Ga1 In1 Se2 Te2 Zn1 (C2) was studied in PBEsol, where its directional harmonic mean hole mass ⟨1/m_h*⟩⁻¹ equals 0.156 m₀, its highest Γ-point phonon frequency of the simulation cell equals 223.9 1/cm, its energy of mixing ΔE_mix (reference states: ZnIn2Te2Se2 and ZnGa2Te2Se2, both in space group C2) equals 6.497 meV per atom, its G_VRH equals 18.74 GPa, its modulus of elasticity (Hill average) equals 47.65 GPa and its polycrystalline Poisson's ratio ν (Hill average) equals 0.271.
Pt (R-3m) was studied in r²SCAN, where its D_calc equals 21.09 g/cm3, its average nearest-neighbour interatomic distance equals 2.754 Å, its unit-cell edge length a equals 2.754 Å, its lattice parameter c equals 21.05 Å and its minimum Pt–neighbor distance d_min equals 2.754 Å. When Pt (Fm-3m) is measured, the density is 21.4 g/cm³ (at STP).
Ni1 Rh1 V6 (Pm-3) was studied in PBEsol (remark: without LO-TO splitting), where its highest Γ-point phonon frequency equals 330 1/cm.
Within PBEsol, Cu2 Ge1 Hg1 Se2 Te2 (Fmm2) (-1.6% biaxial strain parallel to (010)) is found to have a V/N of 24.8 A^3/atom.